Compound  Case  Theory  Remark  Average Bader charge per cation in cation layer 1 from each surface, both sides averaged [e]  Average Bader charge per cation in cation layer 2 from each surface, both sides averaged [e]  Average Bader charge per cation in cation layer 3 from each surface, both sides averaged [e]
a free-standing (001) film of 6 cation layers cut from tetragonal (P42/nmc) Hf0.5Zr0.5O2  indexed on a 3.6 × 3.6 × 5.2 Å cell, Hf and Zr in alternate planes, with 2 NH3 taken up on each face per 26 Å² cell  r²SCAN+rVV10  not checked against measurements; it may have no barrier to the lower form; only metastable  2.62  2.67  2.67